{"formula": "AsF₃O₄Se", "sg": "P2₁2₁2₁", "xc": "HSE06+D3", "net spin moment [μB per atom]": 0.00}
{"formula": "Ba₇Cu₄La₁₆O₄₀Pt₄Sr", "sg": "C2/m", "xc": "r²SCAN+U", "bulk modulus B [GPa]": 124}